{"formula": "BaO3Zr", "sg": "Pm-3m, cubic", "case": "cleavage on the (110) plane, cubic perovskite structure, a cut that shares one atomic plane's atoms between the two sides, with O outermost on both sides", "xc": "DFT (r2SCAN)", "longitudinal stiffness coefficient C_nnnn along the plane normal n [GPa]": 294}